Crystal & Symmetry & Case & Method & Remark & Result \\
\hline
trigonal SnGe$_{2}$Te$_{3}$ & P3m1 & neutral v$_\text{Ge}$ (site 1 of 2), supercell of 24 atoms & r2SCAN+rVV10 & - & average outward breathing displacement of the defect's nearest neighbours 0.025 angstrom; maximum host-atom displacement 0.440 angstrom \\
monoclinic Si$_{6}$GeSn$_{5}$ & Cm & neutral v$_\text{Si}$ (site 4 of 6), supercell of 36 atoms & r2SCAN & - & average outward breathing displacement of the defect's nearest neighbours -0.470 angstrom; maximum host-atom displacement 1.922 angstrom \\
monoclinic CaSnBr$_{4}$ & C2/m & neutral v$_\text{Ca}$, supercell of 36 atoms & r2SCAN+rVV10 & - & average outward breathing displacement of the defect's nearest neighbours 0.048 angstrom; maximum host-atom displacement 0.635 angstrom \\
tetragonal BaAuAl$_{2}$Ge & I4mm & neutral v$_\text{Ge}$, supercell of 25 atoms & r2SCAN & - & average outward breathing displacement of the defect's nearest neighbours 0.104 angstrom; maximum host-atom displacement 0.296 angstrom \\
monoclinic La$_{2}$ScZrAs$_{4}$ & P2/m & neutral La$_\text{Sc}$, supercell of 32 atoms & r2SCAN & - & average outward breathing displacement of the defect's nearest neighbours 0.140 angstrom; maximum host-atom displacement 0.151 angstrom \\
CsMnCl3 & Pm-3m & neutral Cl-on-Mn antisite, 30-atom cell & r2SCAN & - & average outward breathing displacement of the defect's nearest neighbours 0.317 angstrom; maximum host-atom displacement 0.360 angstrom \\
monoclinic In$_{2}$GaAl$_{4}$P$_{7}$ & Cm & neutral Ga$_\text{Al}$ (site 3 of 4), supercell of 28 atoms & PBEsol & - & average outward breathing displacement of the defect's nearest neighbours -0.003 angstrom; maximum host-atom displacement 0.006 angstrom \\
Sn7Ge3Si4 & P1 & neutral Ge vacancy (site 1 of 3), 42-atom cell & PBEsol & doubtful: a label or description may not fit the structure that was computed & average outward breathing displacement of the defect's nearest neighbours -0.585 angstrom \\
rhombohedral In$_{3}$Ga$_{4}$AlN$_{8}$ & R3m & neutral v$_\text{In}$ (site 3 of 3), supercell of 48 atoms & r2SCAN & - & average outward breathing displacement of the defect's nearest neighbours 0.068 angstrom; maximum host-atom displacement 0.205 angstrom \\
Zn3Al2O6 & R3m & neutral Zn vacancy (site 1 of 3), 44-atom cell & r2SCAN & - & average outward breathing displacement of the defect's nearest neighbours 0.114 angstrom; maximum host-atom displacement 0.121 angstrom \\
Ga6Al2Se5S3 & P3m1 & neutral Se vacancy (site 4 of 5), 48-atom cell & r2SCAN+D3(BJ) & - & average outward breathing displacement of the defect's nearest neighbours -0.354 angstrom; maximum host-atom displacement 0.360 angstrom \\
PbCd5S3Te3 & Cm & neutral Te vacancy (next to 2 Cd and 2 Pb), 36-atom cell & HSE06 & - & average outward breathing displacement of the defect's nearest neighbours -0.635 angstrom; maximum host-atom displacement 1.137 angstrom \\
tetragonal MgMoPd$_{6}$ & P4/mmm & neutral v$_\text{Pd}$ (next to 2 Mg, 2 Mo and 8 Pd), supercell of 32 atoms & r2SCAN & - & average outward breathing displacement of the defect's nearest neighbours -0.045 angstrom; maximum host-atom displacement 0.122 angstrom \\
monoclinic Sn$_{2}$Cr$_{3}$Se$_{8}$ & C2/m & neutral v$_\text{Se}$ (next to 2 Cr and 1 Sn), supercell of 26 atoms & r2SCAN & - & average outward breathing displacement of the defect's nearest neighbours -0.212 angstrom; maximum host-atom displacement 1.744 angstrom \\
tetragonal Ir$_{4}$Ga$_{3}$Al & P4/mmm & neutral Al$_\text{Ga}$ (site 1 of 2), supercell of 32 atoms & r2SCAN & - & average outward breathing displacement of the defect's nearest neighbours -0.012 angstrom; maximum host-atom displacement 0.016 angstrom \\
Sr2NiPoO6 & C2/m & neutral Sr vacancy, 30-atom cell & r2SCAN & - & average outward breathing displacement of the defect's nearest neighbours 0.124 angstrom; maximum host-atom displacement 0.233 angstrom \\